Computed values

According to BEEF-vdW on rev-vdW-DF2 geometries, an ordered monolayer of the phosphonic acid C4H11O3P (R-PO(OH)2 → RPO3* + H2, R = butyl) on bare Rh(111) substrate (4.6 molecules per nm², 2 per cell) (remark: not checked against measurements) has a grafting energy per molecule from the vapour onto the ungrafted surface (favourable when negative) of -0.41 eV and a bare-substrate work function of 5.36 eV.
According to PBEsol on HSE06 geometries, the Os_Zn defect in wurtzite zinc monoxide (charge +3, spin 1/2, about Cs symmetry, nucleus: Os with 5 O at 1.79 to 2.07 Å, part of the defect and with the most spin) (remark: transition-metal guests' couplings missed their lab check; much of the isotropic part may be the PAW potential's error; the PAW potential made test molecules' isotropic parts too large; the orbital term is left out, and may be large; the isotropic part lacks core polarization) has an isotropic hyperfine interaction constant for the osmium-189 nucleus of -198 MHz.
According to HSE06//r²SCAN+rVV10, the removal of one surface atom as WO2F2(g) on initially bare monoclinic WO3(001), after replacing 2.8 O per nm² by 2 F each (1.08 nm² cell) (remark: not checked against measurements; an upper bound) has an energy of removal at the most favourable site found, using surface ligands where any are needed of 2.38 eV.
At the DFT-HSE06 level, a nearest-neighbor Li_Al–Li_Al pair in wurtzite aluminium nitride (charge -1, spin 1/2, about C1 symmetry, nucleus: N with 1 N at 1.40 Å, 1 Li at 1.95 Å and 2 Al at 1.95 Å, with the most spin) (remark: the ground state is unsure) shows an isotropic part of the nitrogen-14 hyperfine tensor of 19.6 MHz, a dipolar hyperfine coupling T of ¹⁴N (A∥ = A_iso + 2T) of 23.5 MHz, a ¹⁴N quadrupole coupling constant e²qQ/h of -4.37 MHz, a quadrupolar asymmetry parameter η_Q of 0.82, a net spin within the atom's Voronoi cell of 0.439 electrons and a net s-electron spin within the atom's projector augmented-wave sphere of 0.012 electrons.
According to ωB97M-V/SMD//B3LYP-D4, the reaction intermediate of H2O2-driven oxidation of the Si-Si bond of Si(SiH3)(OH)2-SiH3, a molecular cluster model of silicon, in water (1 further explicit water, etchant at 1 mol/L, multistep oxidation; at this point: adduct) has a WBI(Si–Si_leaving) of 0.81, an IAO-derived charge of the silicon center of 1.13 e and an IAO atomic charge on the departing Si atom of 0.26 e.
According to transition-state theory on ωB97M-V//r²SCAN+rVV10, the ligand transfer F* + GaCl3 → Cl* + GaFCl2, which hands Cl to a top Hf atom (originally bonded to 6 F) on HfF4(100) surface (1.52 nm² cell) (remark: r2SCAN+rVV10 missed its lab check on barriers; a higher saddle may lie on the way; the products lie above the transition state) has a log10 of the first-order rate constant in s⁻¹ for reaction of the adsorbed reactant at 150 °C of 7.0, a log10 of the first-order rate constant in s⁻¹ for reaction of the adsorbed reactant at 250 °C of 7.9 and a log10 of the first-order rate constant in s⁻¹ for reaction of the adsorbed reactant at 350 °C of 8.6.
According to r²SCAN molecular dynamics, the recoil ejection of SiF3 from the surface of HF-treated Si(110) (starting termination of one H per top Si, uptake of 4.8 HF per nm²) (kick along the outward normal to the group SiF3 as a whole, which has 1 Si-Si bond to the surface and whose Si lies 1.43 Å below the highest atom, 1.25 nm² cell at 0 K, one trajectory after a recoil of 5.905 eV) has a greatest atomic displacement in the substrate at the instant the recoiling SiF3 escapes of 0.91 angstrom.
At the PBEsol on r²SCAN geometries level, Hf diffusion via vacancies in titanium diboride (TiB2) (P6/mmm) (on Ti's site, paired with a vacancy of Ti) (remark: not checked against measurements; may not be converged with the cell's size) shows an E_b(solute–vacancy), with E_b > 0 for attraction of 0.04 eV.
According to rev-vdW-DF2, the reaction CuI* → Cu* + I* on Al-terminated θ-CuAl2(001) precovered with 3.4 CH3CH(CH2)CH3 per nm² (1.46 nm² cell) (remark: the surface itself rearranges; DFT didn't follow the whole path) has a d_TS(Cu-I), breaking bond of 2.56 angstrom, a magnitude of the imaginary vibrational wavenumber at the saddle point, slab kept rigid of 20 cm-1, a net atomic Bader charges summed over the adsorbate in the transition state of -0.97 e and an E_ZPE(TS) − E_ZPE(IS) of -0.01 eV.
According to optB88-vdW//rev-vdW-DF2, CO-precovered Ir(111) (5.6 CO per nm²) with adsorbed Ir(CH2CHCH2)3 (1.61 nm² cell) (remark: the same calculation in rev-vdW-DF2 missed its lab check on clean surfaces; it binds differently on the clean surface) has a change in E_ads with respect to the pristine surface (positive = less strongly bound) of -0.02 eV.
According to r²SCAN on HSE06 geometries, a nearest-neighbor Ca_Al–Cu_i pair in α-aluminum(III) oxide (R-3c) (charge -1, spin 1/2, about C3 symmetry, nucleus: Cu with 6 O at 2.10 to 2.24 Å and 1 Al at 2.14 Å, part of the defect, 2.14 Å from the atom with the most spin) (remark: transition-metal guests' couplings missed their lab check; this charge is never the stable one; the orbital term is left out, and may be large) has a dipolar ⁶³Cu hyperfine coupling A_dip (A∥ = A_iso + 2A_dip) of 82.4 MHz.
At the LAK on r²SCAN geometries level, GaSb (F-43m) with Ca on 3.12% of the Ga sites (5.5×10²⁰ cm⁻³) (periodic array of neutral dopants, at the undoped r2SCAN+rVV10 lattice, site symmetry 3m, no spin-orbit coupling) (remark: not checked against measurements) shows a computed host E_g without dopants of 0.762 eV.
At the HSE06 on r²SCAN geometries level, an H on metal at an O vacancy holding one H (charge +1) in non-crystalline In–Ga–Zn oxide with [In]:[Ga]:[Zn] = 3:1:1 (remark: such values missed their lab check, which had only other elements; a learned potential made the glass; some sites include a lasting rearrangement of the glass) shows a site-averaged ²H NMR quadrupolar coupling magnitude C_Q (24 sites) of 0.053 MHz, a minimum magnitude of the ²H quadrupolar coupling constant C_Q over 24 sites of 0.017 MHz, an unsigned quadrupolar coupling C_Q of the ²H nucleus, greatest value among 24 sites of 0.090 MHz, a site-to-site variation in the absolute ²H quadrupole coupling constant C_Q (1σ, 24 sites) of 0.017 MHz, a ²H NQCC magnitude abs(C_Q), averaged over the 7 sites where it is bonded to 2 In of 0.052 MHz and a ²H quadrupole coupling constant magnitude C_Q averaged over the 7 sites where the ²H bonds to 1 In and 1 Ga of 0.060 MHz.
At the DFT-HSE06 level, a nearest-neighbor Cd_Ga–In_Ga pair in α-gallium mononitride (charge +1, spin 1, about C1 symmetry, nucleus: Ga with 4 N at 1.93 to 1.94 Å, 3.89 Å from the atom with the most spin) (remark: the isotropic part lacks core polarization) shows a gallium-69 contact hyperfine constant of -43.5 MHz and an axial hyperfine coupling constant b of ⁶⁹Ga (with A∥ = a + 2b) of 0.82 MHz.
At the r²SCAN+rVV10//rev-vdW-DF2 level, SiICH2CHCH2* → SiCH2CHCH2* + I* on the Ni/Si-terminated NiSi(010) surface (lattice parameters b < a < c) (remark: the same calculation in rev-vdW-DF2 missed its lab check) shows a forward activation barrier from the adsorbed reactant of 0.16 eV.
At the DFT-r2SCAN level, the As_Zn defect in zinc-blende ZnS shows a minimum As–S interatomic distance in charge state +3 of 2.22 angstrom, a displacement of As from the lattice site in charge state +3 of 0.01 angstrom, a minimum As–S interatomic distance in charge state -1 of 2.45 angstrom and a displacement of As from the lattice site in charge state -1 of 0.87 angstrom.
According to rev-vdW-DF2, the reaction Ta((CH3)3CN)(N(CH3)2)3(g) + 3 [Al(CH3)2Cl]2(g) → Al3Ta(s) + 3 Al(CH3)Cl2(g) + CH3C(CH2)CH3(g) + 3 CH3NCH2(g) + 5/4 C2H4(g) + HCN(g) + 3/2 H2(g) + 11/2 CH4(g) (remark: this method missed its lab check, putting depositions too far uphill) has a ΔE_elec of reaction of 8.13 eV, a Gibbs free energy of reaction at 200 °C and 1 bar partial pressure of each gas of -0.63 eV, a Gibbs free energy of reaction at 300 °C and 1 bar partial pressure of each gas of -2.27 eV and a Gibbs free energy of reaction at 400 °C and 1 bar partial pressure of each gas of -3.88 eV.
According to DFT-r2SCAN, an O atom (bonded to 4 Zn; 3.19 Å from the defect) at interstitial H (charge -1; as a hydroxyl; nearest metals Zn at 2.5 Å, Zn at 2.5 Å, Zn at 2.6 Å, Zn at 2.6 Å and Zn at 2.9 Å) in a-GaZnO (Ga:Zn = 1:5) (remark: not checked against measurements; a learned potential made the glass; it may ionize in a larger cell; metals trap two of the electrons, and in HSE06 such forms are almost never as stable as charge +1; includes a lasting rearrangement of the glass; without the cell's charged background, about 0.2 eV higher per unit of positive charge; with the core hole its sign may differ) has an O 1s binding energy shift without final-state effects, relative to the O average in the defect-free film of -0.25 eV and an initial-state O 1s core-level binding energy shift relative to the same atom in the defect-free structure of 0.06 eV.
At the ωB97M-V/SMD//B3LYP-D4 level, the third intermediate in the aqueous cleavage of the Si-N bond of Si(OH)3-NHSiH3 (a cluster model of silicon nitride) by F⁻ (2 further explicit waters, etchant at 1 mol/L, associative path; at this point: adduct) shows a Wiberg index of the scissile Si–N bond to the leaving group of 0.32, an IAO-derived charge of the silicon center of 1.86 e, an IAO atomic charge on the departing N atom of -0.94 e and a Wiberg bond index (WBI) for the new Si-F bond of 0.49.
At the DFT-HSE06 level, Sc on Hf's site next to Sr on Hf's site in HfZrO4 (Pc) (polar orthorhombic phase, Hf and Zr in alternate (001) planes, charge 0, spin 1/2, about C1 symmetry, nucleus: Zr with 7 O at 2.02 to 2.32 Å, 2.12 Å from the atom with the most spin) (remark: a lower, rearranged state exists) shows a ⁹¹Zr nuclear quadrupole coupling constant (NQCC) of -23.3 MHz, a quadrupolar asymmetry parameter η_Q of 0.15, a net spin within the atom's Voronoi cell of -0.013 electrons, a net s-electron spin within the atom's projector augmented-wave sphere of -0.003 electrons and a N_d↑ − N_d↓ in the atom's PAW sphere of -0.010 electrons.
According to harmonic transition-state theory on optB88-vdW//rev-vdW-DF2, the reaction SiH2Cl2* → SiHCl2* + H* on Si-terminated TaSi2(10-12) precovered with 6.5 I per nm² (1.53 nm² cell) (remark: the same calculation in rev-vdW-DF2 missed its lab check on clean surfaces' barriers; the surface itself rearranges; the layer rearranges into a higher form than its reference, and a lower one may exist; an adsorbed state may be short-lived; the barrier may be too high, as the path starts above the reactants' lowest state; the search may have missed a lower arrangement of the layer) has a log10 k_b (s⁻¹ per site, unit coverages) at 300 °C of -3.5.
At the DFT-r2SCAN level, the Cd_N defect in tungsten mononitride (WN) (Pm-3m) (remark: not checked against measurements) shows a dissolution energy of Cd with bulk Cd and N2 as reference states of 5.60 eV.
According to r²SCAN+rVV10, the etch step *AsH + HBr(g) → Br (on 1 Ga) + *AsH-H (HBr splitting its H-Br bond; once the site has reacted with 1 HBr) on clean GaAs(110) surface (1.35 nm² cell) (remark: charges from the smooth valence density) has a total Bader charge of the atoms that came from the gas (after the step, with any gaseous product gone) of -0.74 e.
According to r²SCAN+rVV10, hydroxylated bixbyite Y2O3(111), with 3.1 bridging OH per nm², after replacing 3.1 OH per nm² by Br (1.94 nm² cell) has a highest occupied energy level in the top half of the slab with respect to vacuum of -7.00 eV and an E_CBM − E_vac for the slab's top half of -2.42 eV.